1. short-circuited W(110)/Hf0.5Zr0.5O2(001)/W(110) capacitor with a polar Pca2_1 film, 6 cation planes thick, ordered alloy, bcc W strained to fit the film, abrupt single-domain model, polarization counted from cubic fluorite, at the interface that the polarization points toward: r²SCAN+rVV10 (remark: not checked against measurements) areal density of Hf(film)–W(electrode) contacts 15.1 per nm², shortest contact distance between film Hf and electrode W atoms 2.84 Å, avg. contact length, film Hf to electrode W 3.29 Å